Simulation summary

CuGa₅Ru₄ (space group P4/mmm) / HISS / density of states within about 0.2 eV of the Fermi level 0.279 states/eV per atom
AlB4NP4 (space group R3m) / PBEsol / density of states within about 0.2 eV of the Fermi level 0.194 states/eV per atom
Cd₂HgSe₃ (space group I4/mmm) / r²SCAN+rVV10 / density of states within about 0.2 eV of the Fermi level 0.316 states/eV per atom
CuSr (space group Pm3̄m) / MS-B86bl / density of states within about 0.2 eV of the Fermi level 0.803 states/eV per atom / mean Fermi velocity 5.919 10⁵ m/s / energy relative to the P63/mmc structure 189.3 meV/atom
TiCu2Al (space group P63/mmc), +0.75% biaxial strain in the (0001) plane / r²SCAN-L / density of states within about 0.2 eV of the Fermi level 0.443 states/eV per atom / energy relative to the unstrained cell 0.456 meV/atom / mean in-plane stress, positive in tension 2.314 GPa
KO₆Pb₂Sc (space group P4/mmm), at a pressure of 6 GPa / r2SCAN / density of states within about 0.2 eV of the Fermi level 0.109 states/eV per atom
MoN₂Ta₃ (space group P3m1), +3% equibiaxial strain in (0001) / HISS+SOC / density of states within about 0.2 eV of the Fermi level 0.406 states/eV per atom / energy relative to the unstrained cell 23.43 meV/atom / mean in-plane stress, positive in tension 9.435 GPa
LaCoIr (space group Imma), at 10 GPa / r²SCAN+SOC / density of states within about 0.2 eV of the Fermi level 0.853 states/eV per atom
dimanganese nitride (Mn₂N) (space group Pnnm), (001)-plane biaxial strain: +2%, cell clamped out of plane / PBEsol / density of states within about 0.2 eV of the Fermi level 0.741 states/eV per atom / spin polarisation near the Fermi level 0.02 % / largest spin moment on one atom 1.768 μB / energy relative to the unstrained cell 11.39 meV/atom / mean in-plane stress, positive in tension 9.652 GPa; vs lab value: unstrained Mn2N (orthorhombic, Pbcn): ordered moment 1.6 μB (for Mn, 120 K)
WMo2 (space group P-1) / PBEsol / density of states within about 0.2 eV of the Fermi level 0.571 states/eV per atom
GaPbV₄ (space group P4/mmm) / MS0 / density of states within about 0.2 eV of the Fermi level 0.579 states/eV per atom
tricobalt nitride (Co₃N) (space group P6₃22) / HSE06 / density of states within about 0.2 eV of the Fermi level 0.094 states/eV per atom / spin polarisation near the Fermi level 35.78 % / largest spin moment on one atom 1.476 μB